Simulation summary

compound & space group & case & method & average volume per atom [Å³/atom] \\
\hline
Zr2Au2In & P4/mbm & - & r2SCAN & 21 \\
ZnBe2S3 & Imm2 & - & r2SCAN & 16 \\
monoclinic FS$_{2}$SbSr & P2$_{1}$/m & - & r2SCAN+rVV10 & 22 \\
monoclinic C$_{3}$I$_{9}$Y$_{8}$ & C2/m & - & r2SCAN+rVV10 & 29 \\
hexagonal Hg-Zn compound HgZn$_{3}$ & P-6m2 & - & r2SCAN & 17 \\
orthorhombic potassium strontium phosphide (KSrP) & Pnma & - & r2SCAN+rVV10 & 31 \\
tetragonal scandium nickel silicide (ScNi$_{2}$Si$_{2}$) & I4/mmm & - & r2SCAN & 14 \\
rutile O$_{2}$Pd & - & NM calculation & r2SCAN+rVV10 & 11 \\
cubic cesium sodium lead fluoride (CsNaPbF$_{6}$) & F-43m & - & r2SCAN & 19 \\
orthorhombic Au$_{2}$GeS$_{4}$Sr & I222 & - & PBE & 26 \\
orthorhombic lanthanum bismuth selenide (LaBiSe$_{3}$) & Pnma & - & r2SCAN & 29 \\
tetragonal Br$_{2}$CsH & I4/mcm & - & PBE0 & 36 \\